Computed values

With PET-OMAD-S+D3(BJ) (machine-learned potential), we obtain for Sc2GaN3 (space group C2/m) a heat of formation of -1.55 eV per atom.

Calculations on ordered Sc0.25Al0.75N (space group P-43m) with MACE-MPA-0 (machine-learned potential) yield a mean atomic volume of 11.6 Å3/atom.